At the GGA-PBEsol level, Pd on the Ni site (Pd_Ni) (site 3 of 3) in hexagonal WNi₇ [P6̄m2] (1 out of 21) shows a ΔE_sub of 0.24 eV. At the rev-vdW-DF2 level, tetragonal Cr₃Mn₄(101) surface [I4/mmm] (8.2 Å slab) shows a density of electronic states g(E) within roughly 0.2 eV on either side of the Fermi level of 1.379 states/eV per atom. At the BLYP level, tetragonal CaRuSn(100) surface [P4/nmm] (11.3 Å slab) shows a density of electronic states g(E) within roughly 0.2 eV on either side of the Fermi level of 0.616 states/eV per atom. At the WC level, a neutral Mn vacancy in Sc2MnNi2 [C2/m] (30-atom cell) shows a density of electronic states g(E) within roughly 0.4 eV on either side of the Fermi level of 0.947 states/eV per atom, a spin polarization near the Fermi level of -4.10 %, a cell spin magnetic moment of 3.238 μB and a maximum spin magnetic moment on a single atom of 3.223 μB. According to HSE, the (101) surface of Ta4Mn [I4/m] (8.6 Å film) has a density of electronic states g(E) within roughly 0.2 eV on either side of the Fermi level of 0.645 states/eV per atom. According to PET-OMat-S+D3(BJ) (machine-learned potential), triclinic ordered Li₀.₅Na₀.₅PbBr₀.₅Cl₂.₅ [P1] has an atomic volume of 26.7 Å^3/atom. At the HSE level, Au on the Ag site (Au_Ag) in tetragonal AgCu₅Zn₄ [P4/mmm] (1 out of 4) (remark: doubtful) shows a density of electronic states g(E) within roughly 0.4 eV on either side of the Fermi level of 0.197 states/eV per atom. At the GGA-PBEsol level, Ge on the Se site (Ge_Se) in stannite copper cadmium tin selenide [I4̄2m] (1 out of 16) shows a ΔE_sub of 1.84 eV. According to r2SCAN+D3(BJ), a freestanding sheet of monoclinic SnTiNb₂S₈ [Cm] (1 monolayer) has an avg. NN distance rNN of 2.462 Å, an out-of-plane distance between the outermost atoms of 3.103 Å, an a-axis length of 3.459 Å and a b lattice parameter of 12.14 Å. At the HSE03 level, orthorhombic BeZnTe₂(010) surface [Pmc2₁] (7.1 Å slab) shows an E_vac − E_CBM of 2.91 eV. At the GGA-PBEsol level, Pt4Ag5 [I4/mmm] shows an E_form of 0.03 eV atom⁻¹. At the HSE level, neutral antisite Ta on the Ru sublattice (Ta_Ru) in tetragonal TaRu₂Rh [P4/mmm] (32-atom supercell) shows a density of electronic states g(E) within roughly 0.4 eV on either side of the Fermi level of 0.668 states/eV per atom.